Pb4SSeTe2 (Pmm2), neutral S-on-Se antisite, 32-atom cell, from the pure elements by PBEsol -> formation energy 0.03 eV